Calculated properties

formula & symmetry & method & ΔE_f [eV/atom] \\
\hline
CdHgSBr & Cmmm & vdW-DF3-opt2 & -0.27 \\
inverse Heusler CoFe2Si & - & PBE0 & -0.22 \\
cubic double perovskite NbAlSr2O6 & - & DFT-PBE & -2.99 \\
Y-Cu compound YCu2 & Imma & rVV10 & -0.29 \\